Calculations on an In atom (bonded to 5 O; 3.26 Å from the defect) at interstitial H (charge -1; as H on metal; nearest metals In at 1.7 Å, In at 2.5 Å, In at 3.1 Å, In at 3.3 Å and In at 3.4 Å) in amorphous ternary oxide containing indium and zinc in a mole ratio of 5 to 1 with DFT-r2SCAN (remark: such values missed their lab check, which had only other elements; a learned potential made the glass; usually not the lowest form at this charge; includes a lasting rearrangement of the glass) yield a quadrupole coupling C_Q of ¹¹⁵In of -205 MHz and a field-gradient asymmetry η of 0.15.
Calculations on an extra Be atom in amorphous Ir45Ta55 (relaxed from the largest voids, mean over sites) with RPBE on r2SCAN geometries (remark: not checked against measurements; a learned potential made the glass) yield a solution energy (against bulk Be) of -0.74 eV and a solution energy at the easiest hop's saddle (against bulk Be) of 0.48 eV.
Calculations on Al(CH3)3* → Al(CH3)2* + CH3* on the (111) face of Al3Sc, Al/Sc-terminated, with 4.3 N(CH3)2 nm⁻² preadsorbed (1.16 nm² cell) with r2SCAN+rVV10//rev-vdW-DF2 (remark: the same calculation in rev-vdW-DF2 missed its lab check on clean surfaces' barriers; the saddle has no imaginary mode on a rigid slab; the layer rearranges into a higher form than its reference, and a lower one may exist; the barrier may be too low, as DFT didn't follow the whole path; it binds differently on the clean surface) yield an energy of the transition state less that on the clean surface, both relative to the gas of 1.27 eV.
Calculations on Si substitution for Al at the coincidence-lattice interface between RuAl(110) and O-terminated α-quartz SiO2(0001) (one solute atom per 1.26 nm², matched at 10:6 surface cells, rotated by 0°, SiO2 strained by 1.1% and -1%) with DFT-PBEsol (remark: not checked against measurements; an idealized interface, with no sites tried inside the SiO2; the partner has distorted; the interface was relaxed in a higher electronic state) yield a segregation energy from a substitutional site in bulk RuAl (negative if bound) (most stable site) of 0.00 eV.
Calculations on aqueous-phase scission of the silicon–nitrogen bond in Si(CH3)(OH)2-NHSiH3 (a molecular model for SiCN) by the H2F3⁻ ion (3 further explicit waters, etchant at 1 mol/L, associative path) with r2SCAN-D4/SMD//B3LYP-D4 (remark: this method missed its lab check; in ωB97M-V/SMD it lies below a neighboring minimum, so is no barrier from that side) yield a Gibbs energy of the second transition state relative to the separated reactants (Si-N breaks, 25 °C) of 0.0 kJ/mol.
Calculations on an O atom (bonded to 4 Zn; 2.73 Å from the defect) at an O vacancy holding two H (charge 0; as two H on metals; the missing O was bonded to 1 Ga and 3 Zn; nearest metals Ga at 1.8 Å, Zn at 2.1 Å, Zn at 2.2 Å, Zn at 3.1 Å and Zn at 3.2 Å) in amorphous ternary oxide containing gallium and zinc in a mole ratio of 1 to 2 with HSE06 on r2SCAN geometries (remark: such values missed their lab check; a learned potential made the glass; includes a lasting rearrangement of the glass) yield a quadrupole coupling C_Q of ¹⁷O of -2.52 MHz.
With DFT-r2SCAN, we obtain for an In atom (bonded to 5 O; to 6 O without the defect; 2.68 Å from the defect) at an O vacancy with one H 2.5 Å away (charge -1; as H on metal; the missing O was bonded to 3 In and 1 Zn; the metals nearest to the vacant site are In at 1.6 Å, In at 1.8 Å, Zn at 2.7 Å, In at 2.7 Å and In at 3.3 Å) in amorphous In-Ga-Zn oxide (In:Ga:Zn = 5:1:3) (remark: such values missed their lab check, which had only other elements; a learned potential made the glass; metals trap two of the electrons, and in HSE06 such forms are almost never as stable as charge +1) a quadrupole coupling C_Q of ¹¹⁵In of -236 MHz and a field-gradient asymmetry η of 0.87.
Calculations on the surface step HfI4* + SiCl3* → HfI3* + SiCl3I* at the Si-terminated (210) surface of HfSi (axes b < c < a) with rev-vdW-DF2 (remark: close to its periodic image, so may depend on the cell's size; the barrier may be too low, as DFT didn't follow the whole path; a much lower path may exist) yield a Hf-I distance in the transition state (breaking bond) of 4.79 Å, a I-Si distance in the transition state (forming bond) of 2.94 Å, a magnitude of the transition state's imaginary frequency (rigid slab) of 23 cm-1, a net Bader charge on the adsorbate in the transition state of -1.01 e and a zero-point correction to the forward barrier of 0.00 eV.